| formula | symmetry | system | method | remark | result |
|---|---|---|---|---|---|
| Ta3Ru4Cu | Pmmm | - | PBEsol+DMFT | - | largest lasting moment of a d shell in the paramagnet 0.076 μB; largest instantaneous moment of a d shell 1.494 μB; mass enhancement of the quasiparticles 1.087 |
| Ta2MoGe2Si4 | C2 | at 6 GPa | PBEsol+DMFT | - | largest lasting moment of a d shell in the paramagnet 0.083 μB; largest instantaneous moment of a d shell 1.713 μB; mass enhancement of the quasiparticles 1.027 |
| NiCl2 | P21/c | - | PBEsol+DMFT | - | largest lasting moment of a d shell in the paramagnet 1.832 μB; largest instantaneous moment of a d shell 1.876 μB |
| Fe7Co | I4/mmm | - | PBEsol+DMFT | - | largest lasting moment of a d shell in the paramagnet 2.024 μB; largest instantaneous moment of a d shell 2.472 μB |
| CoAl2 | Fm-3m | - | PBEsol+DMFT | - | largest lasting moment of a d shell in the paramagnet 0.130 μB; largest instantaneous moment of a d shell 1.305 μB; mass enhancement of the quasiparticles 1.256 |
| Nb2NiBi | P21/m | - | PBEsol+DMFT | - | largest lasting moment of a d shell in the paramagnet 0.122 μB; largest instantaneous moment of a d shell 1.746 μB; mass enhancement of the quasiparticles 1.224 |
| TaMoFe4 | P-3m1 | +1.2% isotropic strain within the (0001) plane | PBEsol+DMFT | - | largest lasting moment of a d shell in the paramagnet 0.528 μB; largest instantaneous moment of a d shell 1.882 μB; mass enhancement of the quasiparticles 1.590 |
| Fe2Ni9As | P4/mmm | at 7.5 GPa | PBEsol+DMFT | - | largest lasting moment of a d shell in the paramagnet 2.489 μB; largest instantaneous moment of a d shell 2.721 μB |
| NbMn2Te6 | C2/m | - | PBEsol+DMFT | - | largest lasting moment of a d shell in the paramagnet 3.544 μB; largest instantaneous moment of a d shell 3.762 μB |
| K2PdH3Cl | Amm2 | - | PBEsol+DMFT | - | largest lasting moment of a d shell in the paramagnet 0.013 μB; largest instantaneous moment of a d shell 0.671 μB |
| Co5PdAl6 | Cmmm | - | PBEsol+DMFT | - | largest lasting moment of a d shell in the paramagnet 0.283 μB; largest instantaneous moment of a d shell 1.348 μB; mass enhancement of the quasiparticles 1.535 |
| CrCu5As | P4/mmm | - | PBEsol+DMFT | not the ground state | largest lasting moment of a d shell in the paramagnet 4.152 μB; largest instantaneous moment of a d shell 4.258 μB |
| LiAgCu4Ga2S8 | Amm2 | -1% biaxial strain in the (010) plane | PBEsol+DMFT | - | largest lasting moment of a d shell in the paramagnet 0.038 μB; largest instantaneous moment of a d shell 0.485 μB; mass enhancement of the quasiparticles 1.027 |
| spinel Ni3Se4 | - | - | PBEsol+DMFT | - | largest lasting moment of a d shell in the paramagnet 0.118 μB; largest instantaneous moment of a d shell 1.091 μB; mass enhancement of the quasiparticles 1.294 |
| Ba2CoMoO6 | Fm-3m | - | PBEsol+DMFT | - | largest lasting moment of a d shell in the paramagnet 2.823 μB; largest instantaneous moment of a d shell 2.867 μB |
| Fe7Co2 | P-3m1 | +0.5% isotropic strain within the (0001) plane | PBEsol+DMFT | - | largest lasting moment of a d shell in the paramagnet 2.040 μB; largest instantaneous moment of a d shell 2.469 μB |